DFT results

Compound & Symmetry & Method & Computed bandgap [eV] \\
\hline
SnHfO$_{4}$ & P2/c, monoclinic & r²SCANh & 5.13 \\